hexagonal AgLuSi in P6̄2m | DFT-r2SCAN | highest phonon energy: 38 meV
BaCuSi2P3 in P21/m, at 300 K | DFT-r2SCAN | lattice thermal conductivity (a): 1.8 W/(m K) | lattice thermal conductivity (b): 2.1 W/(m K) | lattice thermal conductivity (c): 1.3 W/(m K)
fluoro-tremolite Mg₅Ca₂Si₈O₂₂F₂, hole carriers | HSE06 + spin-orbit coupling | highest power factor over relaxation time (300 K): 7.4 ×10¹⁰ W/(m K² s) | highest power factor over relaxation time (600 K): 9.1 ×10¹⁰ W/(m K² s) | highest power factor over relaxation time (900 K): 9.7 ×10¹⁰ W/(m K² s)
trigonal AgAsTeO₆ in P3̄1c | r²SCAN + spin-orbit coupling (remark: The undoped crystal's own electrons and holes change the coefficient by 10 μV/K or more up to 10¹⁸ per cm³ at 600 K and up to 10¹⁹ at 900 K, and the second set's often at heavier doping and lower temperature too. Those values, of which some even have their sign reversed, hang on the gap, and on giving electrons and holes the same relaxation time. r2SCAN usually makes a gap too narrow. HSE06 gives these bands a gap of 2.06 eV) | undoped carriers of each sign (600 K): 6e+16 per cm³ | undoped carriers of each sign (900 K): 1.5e+18 per cm³
BaIrP in P213 | DFT-r2SCAN | phonon-limited resistivity at 300 K: 58.0 μΩ cm
defect chalcopyrite CdAl2Se4 in I-4, electrons | HSE06 + spin-orbit coupling | Seebeck coefficient at 600 K (doping 1e+18 per cm³): -388 μV/K | Seebeck coefficient at 600 K (doping 1e+19 per cm³): -200 μV/K | Seebeck coefficient at 600 K (doping 1e+20 per cm³): -65 μV/K
monoclinic SbF₅ in C2/c, hole carriers | r²SCAN + spin-orbit coupling (remark: The holes are so heavy that they may hop rather than move in bands, which the calculation assumes) | Seebeck coefficient at 300 K (doping 1e+18 per cm³): 828 μV/K | Seebeck coefficient at 300 K (doping 1e+19 per cm³): 630 μV/K | Seebeck coefficient at 300 K (doping 1e+20 per cm³): 432 μV/K | Seebeck coefficient at 300 K (doping 1e+21 per cm³): 232 μV/K
tetragonal WCuBa₂O₆ in I4/mmm | r²SCAN and HSE06 | strongest infrared line: 584 cm-1 | strongest infrared line's intensity: 3214 km/mol | total infrared intensity: 11209 km/mol | highest polar longitudinal frequency: 746 cm-1
orthorhombic YbRbBr₃ in Pnma | r²SCAN and r²SCAN+rVV10 | highest polar longitudinal frequency: 177 cm-1
orthorhombic Li₂CsCl₃ in Pbcn | r²SCAN+rVV10 and r²SCAN | strongest infrared line: 335 cm-1 | strongest infrared line's intensity: 264 km/mol | total infrared intensity: 1189 km/mol | highest polar longitudinal frequency: 454 cm-1
rhombohedral SnCr₂MnO₆ in R3, at a temperature of 600 K | r²SCAN+U | lattice thermal conductivity: 6.9 W/(m K) | isotopically pure lattice thermal conductivity: 7.0 W/(m K) | lattice thermal conductivity in 100 nm grains: 4.4 W/(m K) | lattice thermal diffusivity: 1.9 mm²/s | isochoric heat capacity: 3.56 MJ/(m³ K) | heat capacity weighted anharmonic linewidth percent of frequency: 2.5
tetragonal CoPrSi in P4/nmm | r²SCAN+rVV10 | highest phonon frequency: 367 cm-1 | mean phonon frequency: 210 cm-1 | Debye temperature of the mean phonon frequency: 403 K | widest phonon gap: 77 cm-1 | zero point energy: 39.1 meV/atom | isochoric specific heat at 298 K: 0.297 J/(g K)
Tl2P2S6 in Immm, electrons | r²SCAN + spin-orbit coupling | Seebeck coefficient at 600 K (doping 1e+18 per cm³): -685 μV/K | Seebeck coefficient at 600 K (doping 1e+19 per cm³): -487 μV/K | Seebeck coefficient at 600 K (doping 1e+20 per cm³): -290 μV/K | Seebeck coefficient at 600 K (doping 1e+21 per cm³): -102 μV/K
Cu2Sb-type AlMnGe, at a temperature of 300 K | DFT-r2SCAN | median free path (heat carriers): 34 nm | median speed (heat carriers): 3.2 km/s | median lifetime (heat carriers): 10 ps
tetragonal Nd₄Na₅Si₄O₁₆F in I4̄ | DFT-r2SCAN | highest polar longitudinal frequency: 1031 cm-1
rhombohedral In₂MgSe₄ in R3̄m | HSE06 + spin-orbit coupling | undoped Seebeck coefficient (900 K): -575 μV/K
α-ZnC₂O₄·2H₂O | r²SCAN+rVV10 | highest phonon frequency: 3582 cm-1 | highest longitudinal phonon frequency at gamma: 3582 cm-1 | mean phonon frequency: 910 cm-1 | Debye temperature of the mean phonon frequency: 1746 K | widest phonon gap: 1694 cm-1 | zero point energy: 169.3 meV/atom
hexagonal GaYO₃ in P6₃/mmc | DFT-r2SCAN | strongest infrared line: 337 cm-1 | strongest infrared line's intensity: 2519 km/mol | total infrared intensity: 3815 km/mol | highest polar longitudinal frequency: 729 cm-1
triclinic V₂O₅ in P1̄ | DFT-r2SCAN | highest polar longitudinal frequency: 1038 cm-1
NbRhSn in F-43m, at 300 K | DFT-r2SCAN | median free path (heat carriers): 72 nm | median speed (heat carriers): 2.7 km/s | median lifetime (heat carriers): 22 ps
tetragonal ZrS in P4/nmm, at a temperature of 600 K | DFT-r2SCAN | frequency below which heat is carried (50%): 94 cm-1 | frequency below which heat is carried (90%): 247 cm-1
LaSi3N5 in P212121 | DFT-r2SCAN | static permittivity: 14.5
monoclinic ZnPbP₂O₇ in P2₁/c | DFT-HSE06 | electronic permittivity: 3.12 | refractive index: 1.77 | birefringence: 0.043 | reflectance below the gap: 0.077 | electronic polarisability: 14.1 Å³ per formula unit
Ruddlesden–Popper Ti₃Sr₄O₁₀, conduction electrons | HSE06 + spin-orbit coupling | Seebeck coefficient at 600 K (doping 1e+18 per cm³): -594 μV/K | Seebeck coefficient at 600 K (doping 1e+19 per cm³): -396 μV/K | Seebeck coefficient at 600 K (doping 1e+20 per cm³): -201 μV/K | Seebeck coefficient at 600 K (doping 1e+21 per cm³): -58 μV/K
rhombohedral CsZr₂P₃O₁₂ in R3̄c | DFT-r2SCAN | mean phonon frequency (Cs): 66 cm-1 | mean phonon frequency (Zr): 233 cm-1 | mean phonon frequency (P): 653 cm-1 | mean phonon frequency (O): 497 cm-1
Ca4Bi6O13 in Amm2, electrons | HSE06 + spin-orbit coupling | Seebeck coefficient at 900 K (doping 1e+18 per cm³): -635 μV/K | Seebeck coefficient at 900 K (doping 1e+19 per cm³): -436 μV/K | Seebeck coefficient at 900 K (doping 1e+20 per cm³): -238 μV/K | Seebeck coefficient at 900 K (doping 1e+21 per cm³): -53 μV/K
monoclinic Rh₃Te₄ in C2/m | DFT-r2SCAN | mean phonon frequency (Rh): 133 cm-1 | mean phonon frequency (Te): 126 cm-1
monoclinic AgGeSiP₃ in Cm, conduction electrons | r²SCAN + spin-orbit coupling (remark: The undoped crystal's own electrons and holes change the coefficient by 10 μV/K or more up to 10²⁰ per cm³ at 300 K, up to 10²⁰ at 600 K and up to 10²⁰ at 900 K, and the second set's often at heavier doping and lower temperature too. Those values hang on the overlap, and on giving electrons and holes the same relaxation time. r2SCAN can close a real gap. HSE06 gives these bands a gap of 0.31 eV) | highest power factor over relaxation time (300 K): 13 ×10¹⁰ W/(m K² s) | highest power factor over relaxation time (600 K): 50 ×10¹⁰ W/(m K² s) | highest power factor over relaxation time (900 K): 91 ×10¹⁰ W/(m K² s)
tetragonal Au₂CaSi₂ in I4/mmm | DFT-r2SCAN | superconducting temperature at other mu star (0.10): 0.35 K | superconducting temperature at other mu star (0.16): 0.00 K
cubic Al₂Nb₃N in P4₁32 | DFT-r2SCAN | highest phonon frequency: 610 cm-1 | mean phonon frequency: 283 cm-1 | Debye temperature of the mean phonon frequency: 542 K | widest phonon gap: 84 cm-1 | zero point energy: 52.6 meV/atom | isochoric specific heat at 298 K: 0.364 J/(g K)
orthorhombic ZnPd₂ in Pnma | DFT-r2SCAN | phonon energy below which half of the resistivity at 77 K lies: 12 meV
langasite-type NbAl₃Ca₃Si₂O₁₄, hole carriers | HSE06 + spin-orbit coupling (remark: The holes are so heavy that they may hop rather than move in bands, which the calculation assumes) | Seebeck coefficient at 600 K (doping 1e+18 per cm³): 814 μV/K | Seebeck coefficient at 600 K (doping 1e+19 per cm³): 616 μV/K | Seebeck coefficient at 600 K (doping 1e+20 per cm³): 418 μV/K | Seebeck coefficient at 600 K (doping 1e+21 per cm³): 220 μV/K